Within MACE-MPA-0 (machine-learned potential), intermetallic Y3CoAg2 (P4/mmm, no. 123) is found to have a formation energy from the elements of -0.27 eV atom⁻¹.
Na2CdBr4 (Cmmm) was studied in DFT (LDA), where its formation energy from the elements equals -1.52 eV atom⁻¹.
Within DFT-HSE06, Na2H4InO4Cl (P4/nmm) is found to have a formation energy from the elements of -1.41 eV atom⁻¹.
Within DFT-HSE06, HgPbSe2 (mercury lead selenide) (P-4m2, no. 115) is found to have a formation energy from the elements of -0.32 eV atom⁻¹.
Within DFT-PBEsol, ZnLuAlSeTe3 (P1, no. 1) is found to have a formation energy from the elements of -0.64 eV atom⁻¹.
Within PET-OMat-S (machine-learned potential), intermetallic MnAu5 (Amm2, no. 38) is found to have a formation energy from the elements of -0.07 eV atom⁻¹.
MgSc2Se4 (magnesium scandium selenide) (P-42m, no. 111) was studied in MS-B86bl, where its formation energy from the elements equals -1.39 eV atom⁻¹.
CdHgTiSe4 (I-4) was studied in DFT (LDA), where its formation energy from the elements equals -0.55 eV atom⁻¹.
Within r²SCAN+D3(BJ), Ge5S2Se4Te4 (P3m1, no. 156) is found to have a formation energy from the elements of -0.06 eV atom⁻¹.
Within DFT (LDA), intermetallic ZrZnPbAl (Pmmm, no. 47) is found to have a formation energy from the elements of -0.18 eV atom⁻¹.
Within SCAN+rVV10, Fe4As3PSe4 (P1, no. 1) (P1 order with 40% unlike pairs) (remark: doubtful: it includes the strain energy of another functional's geometry) is found to have a formation energy from the elements of -0.29 eV atom⁻¹.
Within DFT-PBEsol, MoSbF6 (P3) (remark: not the ground state) is found to have a formation energy from the elements of -2.21 eV atom⁻¹.
intermetallic Co5RuCu (I4mm, no. 107) was studied in DFT-r2SCAN (remark: doubtful: it includes the strain energy of another functional's geometry), where its formation energy from the elements equals 0.14 eV atom⁻¹.
Within PET-OMat-S (machine-learned potential), intermetallic ZnPd2In (P63/mmc, no. 194) is found to have a formation energy from the elements of -0.37 eV atom⁻¹.
Within DFT-r2SCAN, SrNiRuGe2 (strontium nickel ruthenium germanide) (I-4m2, no. 119) is found to have a formation energy from the elements of -0.55 eV atom⁻¹.
Within DFT-r2SCAN, Au8Bi2Sb (gold bismuth antimonide) (C2/m, no. 12) is found to have a formation energy from the elements of 0.07 eV atom⁻¹.